With r²SCAN, we obtain for Cr3O8Ti3 in R-3m, no. 166 a crystallographic density Dx of 4.61 g/cm³, an energy relative to competing phases of 142 meV atom⁻¹, a cohesive energy of 5.95 eV atom⁻¹ and a density of states at the Fermi level of 0.39 per eV per atom.
Calculations on CmBO3 in Cmc21, no. 36 with r²SCAN yield a crystallographic density Dx of 9.33 g/cm³, an energy relative to competing phases of 95 meV atom⁻¹ and a cohesive energy of 6.79 eV atom⁻¹.
With r²SCAN, we obtain for K2Mn3Te4 in Ibam, no. 72 a crystallographic density Dx of 4.28 g/cm³ and a cohesive energy of 3.19 eV atom⁻¹.
Calculations on F6Na2NiPd in R3, no. 146 with r²SCAN+U yield a crystallographic density Dx of 4.27 g/cm³ and an energy relative to competing phases of 22 meV atom⁻¹.
With r²SCAN, we obtain for Lu2Ni2Sn in P4/mbm, no. 127 a crystallographic density Dx of 10.53 g/cm³, an energy relative to competing phases of 11 meV atom⁻¹, a cohesive energy of 4.83 eV atom⁻¹ and a density of states at the Fermi level of 0.54 per eV per atom.
With r²SCAN, we obtain for Li2SnSe3 in Cc a crystallographic density Dx of 3.97 g/cm³, an energy relative to competing phases of -17 meV atom⁻¹ and a cohesive energy of 3.30 eV atom⁻¹. In the lab, Li2SnSe3 (monoclinic) shows a density of 4.078 g/cm³ (single crystal, calculated from X-ray cell).
With GGA-PBE, we obtain for AgF8Hg in C2/m, no. 12 a crystallographic density Dx of 4.44 g/cm³, an energy relative to competing phases of 31 meV atom⁻¹, a cohesive energy of 2.01 eV atom⁻¹ and a density of states at the Fermi level of 0.66 per eV per atom.
With r²SCAN+rVV10, we obtain for LiSbSe2 in P-3m1, no. 164 a crystallographic density Dx of 5.17 g/cm³, an energy relative to competing phases of 36 meV atom⁻¹ and a cohesive energy of 3.14 eV atom⁻¹.
Calculations on delafossite copper tantalum nitride in R-3m, no. 166 with r²SCAN yield a crystallographic density Dx of 9.15 g/cm³, an energy relative to competing phases of 149 meV atom⁻¹ and a cohesive energy of 6.06 eV atom⁻¹.
With r²SCAN, we obtain for YMnCo4 in P6/mmm a crystallographic density Dx of 7.33 g/cm³, a cohesive energy of 4.48 eV atom⁻¹ and a density of states at the Fermi level of 0.65 per eV per atom.
With r²SCAN, we obtain for FeGeMn in P4/nmm, no. 129 a crystallographic density Dx of 7.49 g/cm³, an energy relative to competing phases of 25 meV atom⁻¹, a cohesive energy of 4.06 eV atom⁻¹ and a density of states at the Fermi level of 0.53 per eV per atom.
Calculations on Au2Er7Po2 in Imm2, no. 44 with r²SCAN yield a crystallographic density Dx of 10.71 g/cm³, an energy relative to competing phases of 11 meV atom⁻¹ and a density of states at the Fermi level of 0.66 per eV per atom.